* MgAuAs in F-43m, (100) surface, another cut: r2SCAN γ_surf 0.84 J/m^2
* CCuLa(001) surface in P4₂/mmc, another cut: r2SCAN γ_surf 1.74 J/m^2
* Sc2OsIr in Fm-3m, (311) surface, another cut: r2SCAN γ_surf 2.46 J/m^2
* Ac₂La₃Ni₆Si₆(001) surface in I4/mmm, no spin: r²SCAN+rVV10 γ_surf 0.52 J/m^2
* CaGeNi(001) surface in Pnma, no spin: r2SCAN γ_surf 0.70 J/m^2
* Au₉Na₂Y₈(001) surface in I4/mmm: r²SCAN+rVV10 γ_surf 0.29 J/m^2
* HNb₂Se₄(0001) surface in P6̄m2: r2SCAN γ_surf 0.04 J/m^2
* Cd₃Cl₈Li₂(0001) surface in R3̄m: r²SCAN+rVV10 γ_surf 0.10 J/m^2
* cubic perovskite potassium magnesium trifluoride(211) surface: r2SCAN γ_surf 0.88 J/m^2
* Nd2ZrC2Se in P63/mmc, (10-10) surface: r2SCAN γ_surf 1.15 J/m^2
* ZrAlSn in P4/nmm, (001) surface: r2SCAN γ_surf 0.54 J/m^2
* antiperovskite Ca₃OSn(110) surface in Pm3̄m: r2SCAN γ_surf 0.95 J/m^2
* BaIr₄LaSn₄(100) surface in P4mm: PBE γ_surf 0.86 J/m^2
* RbPd2P2 in I4/mmm, (103) surface: r2SCAN γ_surf 0.46 J/m^2
* BaHg(221) surface in Pm3̄m: PBE γ_surf 0.45 J/m^2
* AlHV₃(110) surface in Pm3̄m: r²SCAN+rVV10 γ_surf 2.96 J/m^2
* molybdenum trisulphide(001) surface in P2₁/m: r²SCAN+rVV10 (remark: perhaps lowered by a distortion) γ_surf 0.17 J/m^2
* Ir₃Sn₂Th(0001) surface in P6/mmm, another cut: r²SCAN+rVV10 (remark: perhaps lowered by a distortion) γ_surf 1.57 J/m^2
* BaBeSe2 in C2/c, (010) surface: r²SCAN+rVV10 γ_surf 0.39 J/m^2
* Pa3Bi in I4/mmm, (112) surface: r²SCAN+rVV10 γ_surf 1.39 J/m^2
* CaRh(111) surface in Pm3̄m: r²SCAN+rVV10 γ_surf 1.06 J/m^2
* ordered Rb₀.₅Li₁.₅Pt₃(0001) surface in P6̄2m: PBE γ_surf 0.36 J/m^2
* Ag₁₀CdSb(001) surface in C2/m: r2SCAN γ_surf 0.27 J/m^2
* BaLiRh(112̄0) surface in P6₃/mmc: PBE γ_surf 0.29 J/m^2
* Bi₂Pt₂Ti₃(001) surface in I4/mmm: r²SCAN+rVV10 γ_surf 0.27 J/m^2
* Cl₂F₅Pb₂Tl(510) surface in C2/m: r²SCAN+rVV10 (remark: perhaps lowered by a distortion) γ_surf 0.11 J/m^2
* Bi₂Pd₂Pt₇Te₆(0001) surface in R3m: r²SCAN+rVV10 γ_surf 0.56 J/m^2
* L12 NbZn₃(110) surface in Pm3̄m: PBE γ_surf 2.02 J/m^2
* La₅Tl₃(0001) surface in P6₃/mcm, another cut: PBE γ_surf 0.69 J/m^2
* Ir2Be in I4/mmm, (101) surface: PBE γ_surf 2.29 J/m^2
* Ba2Si in Pnma, (010) surface: PBE γ_surf 0.48 J/m^2
* GeLa₃(111) surface in Pm3̄m: PBE γ_surf 0.69 J/m^2